Formula; Case; Functional; Remark; Result
amorphous Ga-Zn-O with Ga:Zn = 5:1; Ga atom (bonded to 5 O at 1.88 to 2.11 Å), quenched sample no. 1, free of defects; r²SCAN with semicore states; "such values missed their lab check; a learned potential made the glass"; ⁷¹Ga quadrupole coupling constant (C_Q) -11.9 MHz
amorphous InGaZnO4 quenched at 270 K/ps; "Ga atom (bonded to 5 O; 3.43 Å from the defect) at an O vacancy holding two H (charge 0; as two H on metals; the missing O was bonded to 2 In and 2 Zn; nearest metals Zn at 1.8 Å, Zn at 2.0 Å, In at 2.2 Å, Ga at 3.4 Å and Ga at 3.5 Å)"; LAK on r²SCAN geometries; "such values missed their lab check; a learned potential made the glass; includes a lasting rearrangement of the glass"; ⁷¹Ga quadrupole coupling constant (C_Q) 23.3 MHz
amorphous 4:2:3 indium-gallium-zinc oxide; "Ga atom (bonded to 4 O; 2.48 Å from the defect) at interstitial H (charge -1; as a hydroxyl; nearest metals Zn at 2.4 Å, Zn at 2.4 Å, Ga at 2.5 Å, Zn at 2.6 Å and Ga at 2.8 Å)"; r²SCAN; "such values missed their lab check; a learned potential made the glass; it may ionize in a larger cell; metals trap two of the electrons, and in HSE06 such forms are almost never as stable as charge +1"; "⁷¹Ga quadrupole coupling constant (C_Q) -14.7 MHz; electric field gradient asymmetry parameter 0.38"
amorphous Ga-Zn-O with Ga:Zn = 2:1; "Ga atom (bonded to 4 O; 3.25 Å from the defect) at interstitial H (charge -1; as H on metal; nearest metals Ga at 1.7 Å, Ga at 1.8 Å, Ga at 3.2 Å, Ga at 3.3 Å and Ga at 3.6 Å)"; r²SCAN; "such values missed their lab check; a learned potential made the glass; usually not the lowest form at this charge; includes a lasting rearrangement of the glass"; "⁷¹Ga quadrupole coupling constant (C_Q) 23.6 MHz; electric field gradient asymmetry parameter 0.72"
amorphous Ga-Zn-O with Ga:Zn = 1:2; "Ga atom (bonded to 4 O; 3.58 Å from the defect) at interstitial H (charge +1; as a hydroxyl; nearest metals Ga at 2.4 Å, Zn at 2.5 Å, Zn at 2.6 Å, Ga at 2.8 Å and Zn at 3.1 Å)"; r²SCAN; "such values missed their lab check; a learned potential made the glass"; "⁷¹Ga quadrupole coupling constant (C_Q) -10.7 MHz; electric field gradient asymmetry parameter 0.22"
amorphous In-Ga-O with In:Ga = 1:1; "Ga atom (bonded to 5 O; 2.86 Å from the defect) at interstitial H (charge -1; as H on metal; nearest metals In at 1.8 Å, Ga at 2.3 Å, Ga at 2.9 Å, In at 3.0 Å and Ga at 3.2 Å)"; LAK on r²SCAN geometries; "such values missed their lab check; a learned potential made the glass; usually not the lowest form at this charge"; ⁷¹Ga quadrupole coupling constant (C_Q) 11.5 MHz
amorphous In-Ga-Zn oxide (In:Ga:Zn = 1:3:2); Ga atom (bonded to 5 O at 1.85 to 2.07 Å), defect-free, quenched sample 7; LAK on r²SCAN geometries; "such values missed their lab check; a learned potential made the glass"; ⁷¹Ga quadrupole coupling constant (C_Q) 5.5 MHz
glassy Ga2O3; "Ga atom (bonded to 5 O; 2.95 Å from the defect) at interstitial H (charge -1; as a hydroxyl; nearest metals Ga at 2.4 Å, Ga at 2.4 Å, Ga at 2.8 Å, Ga at 3.0 Å and Ga at 3.3 Å)"; HSE06 on r²SCAN geometries; "such values missed their lab check; a learned potential made the glass; metals trap two of the electrons, and in HSE06 such forms are almost never as stable as charge +1; includes a lasting rearrangement of the glass"; ⁷¹Ga quadrupole coupling constant (C_Q) 21.5 MHz